{"formula": "ZnBa₂O₂Cl₂", "sg": "Cmce, #64", "xc": "r²SCAN", "bulk modulus [GPa]": 48}
{"formula": "Zr₁₄O₃N₁₃", "sg": "Pm, #6", "xc": "GGA-PBEsol", "bulk modulus [GPa]": 222}
{"formula": "TaCuS₃", "sg": "P-1, #2", "xc": "r²SCAN", "bulk modulus [GPa]": 80}
{"formula": "Sc₈Rb₃S₁₂", "sg": "P-3m1, #164", "xc": "r²SCAN", "bulk modulus [GPa]": 55}
{"formula": "Pt₆Rh₂Hf", "sg": "P-31m, #162", "xc": "r²SCAN", "bulk modulus [GPa]": 247}
{"formula": "NaYZn2S4", "sg": "P-3m1", "xc": "r2SCAN+rVV10", "bulk modulus [GPa]": 60}
{"formula": "ZnLu₂Se₄", "sg": "R-3m, #166", "xc": "r²SCAN", "bulk modulus [GPa]": 62}
{"formula": "AuCa₂Si₃", "sg": "Fmmm, #69", "xc": "r²SCAN", "bulk modulus [GPa]": 76}
{"formula": "HfGe₈Si₃Se₂₄", "sg": "P1, #1", "xc": "r2SCAN+rVV10", "bulk modulus [GPa]": 23}
{"formula": "GaZn₁₆Ge₁₅N₃₂", "sg": "P1, #1", "xc": "r²SCAN", "bulk modulus [GPa]": 184}
{"formula": "MoTa₂Te₆", "sg": "C2/m, #12", "xc": "r2SCAN+D4", "bulk modulus [GPa]": 35}
{"formula": "Al₂Ga₆ZnTi₂Hf", "sg": "Pmmm, #47", "xc": "r²SCAN", "bulk modulus [GPa]": 111}
{"formula": "Ba4Hf2C2O7", "sg": "P4/nmm", "xc": "r²SCAN", "bulk modulus [GPa]": 84}
{"formula": "Li₃SiS", "sg": "R-3m, #166", "xc": "r²SCAN", "bulk modulus [GPa]": 47}
{"formula": "SnSr₆O₈", "sg": "Fm-3m, #225", "xc": "r²SCAN", "bulk modulus [GPa]": 92}
{"formula": "RhThAsO", "sg": "P4/nmm, #129", "xc": "r²SCAN", "bulk modulus [GPa]": 159}
{"formula": "Al₂Hg₂Te₅", "sg": "C2, #5", "xc": "r2SCAN+rVV10", "bulk modulus [GPa]": 33}
{"formula": "Hf₆Be₂₄Pb₅SrO₄₂", "sg": "P31m, #157", "xc": "r²SCAN", "bulk modulus [GPa]": 198}
{"formula": "VNi₇La₁₆O₂₄F₁₆", "sg": "P1, #1", "xc": "r2SCAN+U", "bulk modulus [GPa]": 105}
{"formula": "HgAgZr", "sg": "Pnma, #62", "xc": "r²SCAN", "bulk modulus [GPa]": 102}
{"formula": "MgCu₃Ba₆Li₇Ge₄Si₂S₂₄", "sg": "P2, #3", "xc": "r²SCAN", "bulk modulus [GPa]": 45}
{"formula": "Cu₃Ni₅W", "sg": "Pmm2, #25", "xc": "r²SCAN", "bulk modulus [GPa]": 219}
{"formula": "HfCoY₂O₆", "sg": "P2₁/c, #14", "xc": "r2SCAN+U+rVV10", "bulk modulus [GPa]": 171}
{"formula": "Al₄Ni₃O₉", "sg": "P-1, #2", "xc": "r²SCAN", "bulk modulus [GPa]": 205}